Calculated properties

We ran DFT (PBEsol) on the (11-20) surface of In2GaNSb2 (space group P3m1) (4.1 Å film) and found that its EA is 3.7 eV. When a neutral P vacancy in BeGePAs (space group I212121) (64-atom cell) is calculated with DFT (PBEsol) (remark: doubtful), the total magnetic moment per cell is 0.500 Bohr magnetons and the maximum spin magnetic moment on a single atom is 0.059 Bohr magnetons. When orthorhombic AsB5N4 (space group Imm2) is calculated with DFT (PBEsol), the formation enthalpy is -0.6 eV atom⁻¹. We ran r²SCAN-L on substitutional cobalt on the nickel site (Co_Ni) (next to 3 Ge and 3 Si) in monoclinic Ge5Ni4Pt4Si3 (space group Cm) (site fraction 1/8) and found that its DOS within ~0.4 eV of E_F is 0.326 states/eV per atom. We ran MS1 on substitutional iridium on the titanium site (Ir_Ti) in orthorhombic BaO3Ti (site fraction 1/6) (remark: doubtful: it includes the strain energy of another functional's geometry) and found that its substitutional energy is 8.2 eV. We ran DFT (PBEsol) on monoclinic Ag3Zn2 (space group C2/m) and found that its V/N is 16 Å³/atom. When monoclinic Mg4S3Se2Zn (space group Cm) is calculated with HSE06 hybrid DFT, the formation enthalpy is -1.4 eV atom⁻¹. We ran r2SCAN meta-GGA on monoclinic Ni5O3S5 (space group Cm) and found that its avg. distance from O to its 3 NNs is 1.931 angstrom and its avg. distance from S to its 3 NNs is 2.231 angstrom. We ran r2SCAN meta-GGA on the (11-20) surface of YScCu2Ga2 (space group P-3m1) (4.2 Å film) and found that its E_surf is 1.6 J/m². We ran EV93 on triclinic InPt2Sn3Sr2 (space group P1) and found that its DOS within ~0.4 eV of E_F is 0.356 states/eV per atom. We ran PET-OMat-S (machine-learned potential) on rhombohedral La2PTe (space group R3m) (remark: without LO-TO splitting) and found that its maximum zone-center phonon frequency (no LO-TO splitting) is 247 cm-1. When the (100) surface of Pb2SeTe (space group I41/amd) (6.3 Å film) is calculated with PET-OMat-S (machine-learned potential), the E_surf is 0.1 J/m². We ran DFT (PBEsol) on an ultrathin sheet of S4Se2Sn3 and found that its EA is 5.2 eV. We ran optB88-vdW on substitutional zirconium on the titanium site (Zr_Ti) (next to 9 Pd and 5 Ti) in tetragonal Pd5Ti3 (space group P4/mmm) (site fraction 1/12) and found that its DOS within ~0.4 eV of E_F is 0.756 states/eV per atom. When orthorhombic HfMoO4 (space group Cmmm) is calculated with r2SCAN meta-GGA, the DOS within ~0.2 eV of E_F is 0.235 states/eV per atom, the electron spin polarization in an energy window around E_F is 100 % and the maximum spin magnetic moment on a single atom is 1.342 Bohr magnetons. When a neutral P vacancy (site 1 of 3) in In2PSb (space group P3m1) (36-atom cell, from the pure elements) is calculated with DFT-LDA (remark: doubtful: it includes the strain energy of another functional's geometry), the formation energy is 1.9 eV.